Relaxed structures from a DFT study of Zn on Si's site at the 90° Shockley partial in Si (Fd-3m)

They can include metastable forms and reference structures, such as a clean host or a free molecule. Learned potentials proposed many of the starting structures, and made any amorphous part.

The defect in the dipole's cell (Si575Zn), relaxed in r2SCAN:
576
Lattice="18.8602 -18.9094 0.0129 21.0645 18.9094 -0.0214 0 0 15.3992" pbc="T T T"
Si 19.637 -16.148 0.015
Si 21.825 -15.345 0.017
Si 15.063 -13.007 0.012
Si 21.738 -12.987 0.013
Si 17.286 -12.207 0.014
Si 23.923 -12.155 0.012
Si 10.547 -9.872 0.015
Si 17.261 -9.841 0.012
Si 23.903 -9.812 0.009
Si 19.488 -9.053 0.011
Si 19.523 -6.692 0.012
Si 26.139 -6.686 0.003
Si 8.261 -5.884 0.008
Si 15.071 -5.899 0.005
Si 21.752 -5.9 0.009
Si 28.351 -5.917 0.025
Si 28.402 -3.569 0.039
Si 15.17 -3.532 0.005
Si 21.862 -3.542 0.01
Si 3.68 -2.755 0.017
Si 17.445 -2.759 0.006
Si 24.098 -2.748 0.003
Si 17.74 -0.409 0.013
Si 1.078 0.398 0.024
Si 19.979 0.397 -0.004
Si 20.259 2.746 0.007
Si 26.992 2.714 -0.009
Si 34.001 2.685 0.01
Si 7.338 2.793 0.001
Si 13.742 2.895 0.016
Si 29.307 3.415 0.046
Si 22.508 3.544 0.007
Si 36.212 3.536 0.001
Si 15.952 3.602 0.007
Si 29.355 5.819 0.018
Si 16.016 5.937 0.009
Si 22.616 5.903 0.005
Si 31.601 6.631 -0.001
Si 18.226 6.707 0.003
Si 24.86 6.68 0.008
Si 24.892 9.046 0.002
Si 11.643 9.069 -0.011
Si 18.25 9.053 0.004
Si 13.855 9.813 0.027
Si 20.457 9.848 -0.002
Si 27.129 9.826 0.011
Si 20.425 12.204 -0.005
Si 27.105 12.203 -0.001
Si 16.03 12.929 -0.008
Si 22.633 12.996 -0.007
Si 22.537 15.354 -0.011
Si 18.112 16.129 -0.013
Si 3.345 -0.396 0.077
Si 7.627 0.43 0.07
Si 13.838 12.144 0.063
Si 30.619 -2.853 0.151
Si 13.346 0.612 0.263
Si 31.157 -0.626 0.782
Si 11.132 0.618 1.255
Si 33.369 -0.617 1.705
Si 11.721 -3.426 1.806
Si 10.575 2.869 1.76
Si 16.318 -16.15 1.936
Si 18.519 -15.347 1.941
Si 18.419 -12.99 1.936
Si 25.023 -12.956 1.923
Si 13.893 -12.26 1.936
Si 20.627 -12.198 1.936
Si 13.892 -9.867 1.929
Si 20.598 -9.841 1.933
Si 27.188 -9.815 1.907
Si 16.132 -9.065 1.938
Si 29.406 -9.091 1.927
Si 9.43 -9.045 1.941
Si 22.807 -9.04 1.935
Si 29.404 -6.771 1.934
Si 16.169 -6.688 1.941
Si 22.838 -6.689 1.934
Si 9.436 -6.639 1.929
Si 18.417 -5.909 1.938
Si 25.053 -5.905 1.928
Si 11.688 -5.826 1.868
Si 25.143 -3.553 1.933
Si 4.835 -3.533 1.945
Si 18.522 -3.545 1.941
Si 33.764 -2.912 1.939
Si 20.774 -2.752 1.933
Si 14.058 -2.703 1.909
Si 21.031 -0.399 1.925
Si 27.587 -0.423 1.909
Si 23.292 0.398 1.889
Si 37.69 0.397 1.895
Si 23.607 2.746 1.929
Si 4.073 2.763 1.932
Si 16.965 2.752 1.936
Si 32.724 3.374 1.928
Si 19.191 3.544 1.933
Si 25.895 3.507 1.935
Si 6.224 3.611 1.904
Si 12.709 3.731 1.921
Si 32.716 5.792 1.92
Si 19.297 5.899 1.929
Si 25.979 5.879 1.93
Si 12.733 6.039 1.93
Si 14.951 6.731 1.936
Si 21.52 6.698 1.928
Si 8.341 6.771 1.862
Si 28.266 9.028 1.934
Si 14.959 9.057 1.947
Si 21.556 9.057 1.925
Si 17.157 9.841 1.93
Si 23.78 9.848 1.924
Si 17.126 12.183 1.929
Si 23.757 12.213 1.921
Si 19.315 12.986 1.922
Si 25.98 13.01 1.923
Si 19.217 15.337 1.914
Si 21.4 16.144 1.912
Si 21.069 18.501 1.912
Si 31.6 -6.018 2.017
Si 27.358 -2.781 1.963
Si 7.058 -2.705 1.955
Si 14.527 -0.373 2.009
Si 4.475 0.416 1.998
Si 16.745 0.398 1.96
Si 30.372 2.64 2.029
Si 28.245 6.626 1.957
Si 31.586 -3.691 2.088
Si 6.789 -0.338 2.106
Si 29.777 0.341 2.365
Si 11.232 -0.341 3.463
Si 34.288 0.341 3.69
Si 9.465 3.685 3.695
Si 26.09 -9.067 3.84
Si 12.777 -9.033 3.846
Si 12.794 -6.633 3.824
Si 10.66 -2.649 3.754
Si 24.285 -0.402 3.838
Si 36.585 -0.418 3.787
Si 1.091 0.404 3.838
Si 26.502 0.372 3.803
Si 33.988 2.703 3.826
Si 13.683 2.784 3.828
Si 36.21 3.532 3.833
Si 9.448 6.01 3.765
Si 24.868 6.695 3.848
Si 24.907 9.068 3.847
Si 27.148 9.864 3.85
Si 20.419 12.192 3.846
Si 27.147 12.256 3.843
Si 22.624 12.987 3.844
Si 22.523 15.343 3.838
Si 18.117 16.143 3.838
Si 19.643 -16.146 3.866
Si 21.829 -15.342 3.869
Si 15.064 -13.011 3.856
Si 21.732 -12.991 3.862
Si 17.287 -12.213 3.86
Si 23.924 -12.192 3.857
Si 10.548 -9.873 3.861
Si 17.264 -9.849 3.859
Si 23.891 -9.849 3.856
Si 19.489 -9.06 3.858
Si 19.524 -6.7 3.858
Si 26.095 -6.739 3.853
Si 28.31 -6.036 3.856
Si 15.056 -5.871 3.864
Si 21.748 -5.904 3.858
Si 8.324 -5.803 3.862
Si 28.33 -3.729 3.868
Si 34.831 -3.623 3.885
Si 15.13 -3.494 3.87
Si 21.851 -3.549 3.856
Si 8.311 -3.387 3.853
Si 3.657 -2.765 3.861
Si 24.077 -2.757 3.855
Si 17.424 -2.745 3.869
Si 3.327 -0.405 3.865
Si 17.713 -0.395 3.925
Si 13.43 0.425 3.902
Si 19.979 0.398 3.879
Si 20.264 2.749 3.858
Si 26.977 2.702 3.885
Si 7.291 2.895 3.856
Si 15.902 3.547 3.857
Si 22.513 3.546 3.852
Si 29.351 5.824 3.912
Si 15.995 5.897 3.858
Si 22.623 5.909 3.85
Si 31.605 6.632 3.852
Si 18.209 6.683 3.853
Si 11.641 6.774 3.852
Si 18.242 9.032 3.85
Si 11.639 9.094 3.859
Si 13.859 9.81 3.875
Si 20.448 9.836 3.851
Si 13.848 12.133 3.905
Si 16.028 12.946 3.863
Si 30.467 -2.872 4.02
Si 29.316 3.425 3.975
Si 7.699 0.604 4.123
Si 29.891 -0.626 4.548
Si 9.903 0.608 5.124
Si 27.681 -0.614 5.547
Si 10.442 2.852 5.628
Si 11.712 -3.434 5.739
Si 33.428 -0.434 5.701
Si 37.705 0.397 5.708
Si 8.354 6.75 5.715
Si 21.106 18.51 5.744
Si 16.299 -16.155 5.784
Si 18.506 -15.356 5.791
Si 18.412 -12.997 5.789
Si 25.02 -12.943 5.797
Si 13.94 -12.208 5.782
Si 20.621 -12.207 5.789
Si 20.588 -9.851 5.787
Si 13.916 -9.832 5.77
Si 27.194 -9.826 5.761
Si 22.796 -9.058 5.781
Si 29.4 -9.063 5.794
Si 9.43 -9.047 5.787
Si 16.152 -9.048 5.782
Si 16.184 -6.681 5.779
Si 22.819 -6.712 5.785
Si 29.4 -6.741 5.803
Si 9.435 -6.646 5.784
Si 31.608 -6.009 5.835
Si 18.429 -5.906 5.783
Si 25.03 -5.942 5.779
Si 11.683 -5.832 5.763
Si 25.09 -3.607 5.784
Si 4.819 -3.549 5.779
Si 18.535 -3.548 5.783
Si 27.299 -2.899 5.776
Si 20.785 -2.751 5.784
Si 33.709 -2.799 5.778
Si 7.028 -2.707 5.77
Si 14.02 -2.696 5.82
Si 21.052 -0.401 5.793
Si 4.309 0.408 5.82
Si 23.283 0.408 5.777
Si 16.952 2.746 5.787
Si 4.074 2.773 5.782
Si 23.593 2.757 5.783
Si 19.186 3.537 5.782
Si 25.865 3.536 5.784
Si 32.857 3.506 5.782
Si 6.232 3.631 5.801
Si 12.655 3.585 5.755
Si 12.7 5.931 5.764
Si 19.295 5.896 5.779
Si 25.967 5.901 5.779
Si 32.784 5.88 5.772
Si 14.917 6.685 5.781
Si 21.521 6.689 5.777
Si 28.221 6.676 5.801
Si 14.944 9.022 5.791
Si 21.556 9.05 5.775
Si 28.255 9.058 5.781
Si 17.15 9.809 5.775
Si 23.78 9.839 5.774
Si 17.131 12.149 5.77
Si 23.752 12.203 5.769
Si 19.313 12.985 5.769
Si 25.973 12.995 5.768
Si 19.227 15.342 5.762
Si 21.411 16.147 5.765
Si 31.585 -3.687 5.887
Si 6.52 -0.373 5.882
Si 14.264 -0.334 5.949
Si 16.587 0.404 5.852
Si 30.633 2.678 5.875
Si 31.249 0.369 6.141
Si 9.81 -0.373 7.31
Si 26.738 0.343 7.541
Si 10.409 -2.681 7.596
Si 24.433 -0.403 7.639
Si 34.511 0.363 7.603
Si 9.461 3.678 7.588
Si 9.439 6.002 7.643
Si 19.636 -16.149 7.719
Si 21.825 -15.347 7.72
Si 15.07 -12.998 7.713
Si 21.736 -12.989 7.714
Si 17.291 -12.203 7.716
Si 23.921 -12.158 7.713
Si 10.55 -9.864 7.714
Si 17.264 -9.837 7.713
Si 23.9 -9.816 7.71
Si 12.786 -9.053 7.696
Si 19.49 -9.051 7.713
Si 26.107 -9.034 7.687
Si 12.817 -6.667 7.675
Si 19.525 -6.69 7.714
Si 26.132 -6.694 7.703
Si 8.261 -5.884 7.709
Si 15.073 -5.896 7.706
Si 21.753 -5.899 7.712
Si 28.345 -5.928 7.724
Si 28.392 -3.585 7.733
Si 34.824 -3.639 7.672
Si 8.186 -3.51 7.698
Si 15.172 -3.53 7.706
Si 21.86 -3.54 7.714
Si 3.681 -2.756 7.72
Si 17.447 -2.757 7.709
Si 24.095 -2.748 7.709
Si 17.742 -0.408 7.72
Si 36.722 -0.414 7.659
Si 1.075 0.397 7.734
Si 19.983 0.396 7.706
Si 20.26 2.746 7.71
Si 27.018 2.702 7.664
Si 34.013 2.701 7.709
Si 7.336 2.793 7.701
Si 13.741 2.894 7.717
Si 22.509 3.543 7.712
Si 29.327 3.452 7.72
Si 36.221 3.545 7.702
Si 15.951 3.602 7.708
Si 29.356 5.842 7.705
Si 16.015 5.937 7.709
Si 22.616 5.902 7.706
Si 31.607 6.644 7.694
Si 11.643 6.745 7.685
Si 18.226 6.707 7.705
Si 24.859 6.681 7.708
Si 24.892 9.048 7.703
Si 11.642 9.07 7.694
Si 18.251 9.052 7.705
Si 13.857 9.806 7.714
Si 20.457 9.849 7.699
Si 27.128 9.83 7.712
Si 13.844 12.132 7.735
Si 20.425 12.204 7.696
Si 27.104 12.206 7.7
Si 16.03 12.934 7.681
Si 22.633 12.997 7.695
Si 22.538 15.356 7.693
Si 18.115 16.132 7.681
Si 30.608 -2.864 7.844
Si 3.343 -0.397 7.783
Si 7.625 0.429 7.77
Si 13.345 0.612 7.964
Si 31.127 -0.608 8.303
Si 11.131 0.617 8.955
Si 33.319 -0.62 9.35
Si 11.72 -3.426 9.506
Si 10.575 2.869 9.46
Si 16.314 -16.151 9.642
Si 18.517 -15.347 9.645
Si 18.419 -12.99 9.639
Si 25.024 -12.954 9.624
Si 13.893 -12.258 9.635
Si 20.628 -12.196 9.638
Si 13.893 -9.864 9.628
Si 20.601 -9.839 9.635
Si 27.189 -9.811 9.609
Si 16.133 -9.063 9.639
Si 29.404 -9.082 9.631
Si 9.431 -9.046 9.642
Si 22.81 -9.036 9.636
Si 29.406 -6.757 9.641
Si 16.171 -6.686 9.642
Si 22.845 -6.685 9.636
Si 9.436 -6.64 9.63
Si 18.419 -5.907 9.64
Si 25.061 -5.897 9.63
Si 11.688 -5.826 9.569
Si 4.835 -3.534 9.648
Si 18.526 -3.543 9.645
Si 25.163 -3.545 9.634
Si 33.763 -2.906 9.608
Si 20.78 -2.751 9.638
Si 14.058 -2.702 9.61
Si 21.06 -0.4 9.626
Si 27.61 -0.404 9.562
Si 23.338 0.389 9.585
Si 37.685 0.396 9.622
Si 23.623 2.74 9.623
Si 4.074 2.764 9.634
Si 16.965 2.753 9.638
Si 32.722 3.382 9.618
Si 19.192 3.544 9.635
Si 25.914 3.494 9.618
Si 6.224 3.612 9.605
Si 12.709 3.731 9.622
Si 32.718 5.797 9.615
Si 19.297 5.899 9.63
Si 25.986 5.869 9.621
Si 12.733 6.039 9.631
Si 14.95 6.735 9.635
Si 21.521 6.697 9.629
Si 8.341 6.774 9.564
Si 28.266 9.027 9.635
Si 14.957 9.062 9.643
Si 21.557 9.057 9.626
Si 17.156 9.843 9.628
Si 23.781 9.848 9.626
Si 17.122 12.186 9.623
Si 23.757 12.212 9.623
Si 19.312 12.988 9.621
Si 25.981 13.009 9.626
Si 19.212 15.338 9.612
Si 21.397 16.145 9.616
Si 21.066 18.502 9.63
Si 31.617 -6.049 9.69
Si 27.379 -2.76 9.658
Si 7.058 -2.705 9.656
Si 14.527 -0.373 9.711
Si 4.476 0.416 9.701
Si 16.745 0.399 9.664
Si 30.376 2.654 9.684
Si 28.249 6.626 9.653
Si 31.608 -3.738 9.751
Si 6.789 -0.338 9.807
Si 29.8 0.354 9.916
Si 11.231 -0.341 11.163
Si 34.189 0.309 11.389
Si 9.466 3.686 11.396
Si 12.775 -9.037 11.546
Si 26.107 -9.038 11.541
Si 12.794 -6.635 11.525
Si 10.659 -2.649 11.454
Si 24.345 -0.403 11.544
Si 36.528 -0.427 11.493
Si 1.095 0.406 11.546
Si 26.588 0.367 11.516
Si 33.96 2.683 11.524
Si 13.683 2.783 11.528
Si 22.522 3.541 11.547
Si 36.19 3.518 11.534
Si 22.628 5.904 11.548
Si 9.449 6.012 11.465
Si 31.603 6.624 11.55
Si 24.874 6.685 11.543
Si 18.239 9.036 11.549
Si 24.91 9.061 11.545
Si 20.416 12.193 11.546
Si 27.148 12.25 11.545
Si 22.622 12.986 11.545
Si 22.519 15.342 11.539
Si 18.106 16.142 11.535
Si 19.645 -16.143 11.568
Si 21.832 -15.336 11.57
Si 15.054 -13.022 11.556
Si 21.738 -12.983 11.562
Si 17.28 -12.219 11.561
Si 23.932 -12.179 11.558
Si 10.548 -9.878 11.562
Si 17.261 -9.853 11.559
Si 23.905 -9.831 11.557
Si 19.488 -9.061 11.559
Si 19.528 -6.7 11.559
Si 26.128 -6.7 11.554
Si 28.344 -5.958 11.561
Si 15.055 -5.873 11.564
Si 21.754 -5.901 11.56
Si 8.323 -5.805 11.563
Si 28.421 -3.623 11.57
Si 34.817 -3.62 11.569
Si 15.13 -3.495 11.571
Si 21.866 -3.546 11.558
Si 8.311 -3.389 11.554
Si 3.655 -2.765 11.563
Si 24.098 -2.752 11.557
Si 17.424 -2.745 11.569
Si 3.329 -0.405 11.569
Si 17.723 -0.395 11.623
Si 13.428 0.425 11.602
Si 19.994 0.395 11.576
Si 20.272 2.747 11.556
Si 26.991 2.704 11.575
Si 7.292 2.896 11.556
Si 15.901 3.551 11.558
Si 29.355 5.808 11.606
Si 15.993 5.903 11.559
Si 18.208 6.686 11.553
Si 11.641 6.777 11.552
Si 11.639 9.098 11.559
Si 13.86 9.811 11.576
Si 20.447 9.837 11.551
Si 27.151 9.857 11.552
Si 13.846 12.134 11.604
Si 16.025 12.948 11.558
Si 30.614 -2.855 11.67
Si 29.322 3.402 11.65
Si 7.701 0.605 11.822
Zn 29.976 -0.587 12.081
Si 9.905 0.609 12.823
Si 10.443 2.853 13.328
Si 11.711 -3.436 13.438
Si 27.751 -0.487 13.363
Si 33.294 -0.489 13.405
Si 37.68 0.389 13.399
Si 8.356 6.756 13.414
Si 21.092 18.509 13.441
Si 16.29 -16.16 13.482
Si 18.5 -15.358 13.489
Si 18.411 -12.998 13.488
Si 25.023 -12.938 13.496
Si 13.921 -12.232 13.482
Si 20.621 -12.203 13.488
Si 13.905 -9.848 13.469
Si 20.594 -9.846 13.486
Si 27.197 -9.819 13.46
Si 9.429 -9.053 13.487
Si 16.143 -9.059 13.481
Si 29.402 -9.053 13.491
Si 22.804 -9.045 13.481
Si 16.179 -6.688 13.478
Si 22.838 -6.695 13.484
Si 29.405 -6.725 13.5
Si 9.434 -6.65 13.484
Si 18.426 -5.91 13.482
Si 25.052 -5.909 13.479
Si 11.681 -5.835 13.462
Si 4.819 -3.551 13.478
Si 25.146 -3.566 13.484
Si 18.536 -3.55 13.48
Si 20.788 -2.752 13.481
Si 27.364 -2.797 13.483
Si 33.719 -2.825 13.49
Si 7.028 -2.708 13.469
Si 14.019 -2.697 13.518
Si 21.068 -0.402 13.49
Si 4.316 0.41 13.519
Si 16.588 0.405 13.546
Si 23.309 0.403 13.473
Si 16.953 2.747 13.485
Si 4.078 2.776 13.481
Si 23.599 2.753 13.481
Si 19.188 3.537 13.477
Si 25.872 3.53 13.479
Si 32.824 3.453 13.486
Si 6.234 3.635 13.5
Si 12.656 3.585 13.454
Si 32.757 5.846 13.474
Si 12.701 5.931 13.462
Si 19.295 5.896 13.477
Si 25.969 5.894 13.479
Si 14.916 6.692 13.484
Si 21.523 6.688 13.474
Si 28.228 6.655 13.502
Si 14.94 9.031 13.497
Si 21.556 9.048 13.473
Si 28.258 9.043 13.484
Si 17.147 9.812 13.475
Si 23.781 9.835 13.471
Si 17.125 12.153 13.47
Si 23.752 12.199 13.466
Si 19.309 12.984 13.469
Si 25.973 12.993 13.468
Si 19.215 15.34 13.461
Si 21.402 16.147 13.463
Si 31.62 -6.018 13.551
Si 31.588 -3.698 13.584
Si 6.524 -0.373 13.581
Si 14.264 -0.335 13.647
Si 30.575 2.614 13.576
Si 31.089 0.289 14.014
Si 9.811 -0.373 15.009
Si 10.409 -2.681 15.295
Si 36.688 -0.423 15.342
Si 34.454 0.344 15.277
Si 26.709 0.366 15.301
Si 9.462 3.679 15.286
Si 9.44 6.003 15.341
Si 12.782 -9.059 15.396
Si 26.111 -9.027 15.386
Si 12.815 -6.671 15.373
Si 34.819 -3.646 15.393
Si 8.186 -3.51 15.397
Si 24.414 -0.402 15.369
Si 11.644 6.745 15.381
